Calculated properties

Calculations on the reaction CH3N(CH3)CHCH(CH3)O* → CH3N(CH2)CHCH(CH3)O* + H* on Si-terminated NiSi2(111) with r²SCAN+rVV10//rev-vdW-DF2 (remark: the same calculation in rev-vdW-DF2 missed its lab check; no saddle was found on the path) yield a peak energy of the proposed reaction pathway with respect to the adsorbed reactant of 0.79 eV.
Calculations on 4H hexagonal BiAlO3 (stress-free, space group Cmc21) with r²SCAN+rVV10 (remark: not checked against measurements; the 4H hexagonal cell's phonons weren't tested) yield a shortest cell length of 5.444 Å, a middle value of the three lattice constants of 5.444 Å, a lattice constant along the longest crystallographic axis of 9.530 Å, a V_cell/Z of 62.67 Å³ and a Δr_max from ideal atomic positions of 1.02 Å.
Calculations on an O atom (neighbours Zn at 1.95 Å (which has 4 O), Zn at 1.96 Å (4 O), Zn at 1.98 Å (4 O), In at 2.30 Å (5 O)) in amorphous mixed oxide of indium, gallium and zinc in the atomic proportions 5:1:6 (quenched structure 4, no defects, broadening of 1 eV, energy axis shifted so the ZnO peak matches experiment) with r²SCAN with half a core hole (remark: not checked against measurements; a learned potential made the glass) yield a σ_peak (O K-edge absorption, 1st of 2 peaks) of 1.24 Mb and a maximum cross-section σ_max of O K-edge absorption peak 2 of 2 of 0.43 Mb.
With r²SCAN + transition-state theory with r²SCAN vibrations, we obtain for nickel monosilicide (Pnma, orthorhombic) (Ni-rich by 0.2 at.%) (remark: this method missed its lab check on diffusion in compounds; a lower path may exist) an E_a of the net-transport (non-tracer) diffusivity of Ni along a at 300 °C of 2.14 eV, a base-10 logarithm of the net-transport diffusion coefficient of nickel along [100], as distinct from its tracer value, in cm²/s at 100 °C of -32.9, a base-10 logarithm of the net-transport diffusion coefficient of nickel along [100], as distinct from its tracer value, in cm²/s at 300 °C of -22.9, a base-10 logarithm of the net-transport diffusion coefficient of nickel along [100], as distinct from its tracer value, in cm²/s at 400 °C of -20.0, a pre-exponential factor of the net-transport (not tracer) diffusion coefficient of Ni along a of 9e-05 cm²/s and a V_a of D_Ni parallel to the a-axis (net-transport diffusivity, not tracer) of 0.97 atomic volumes.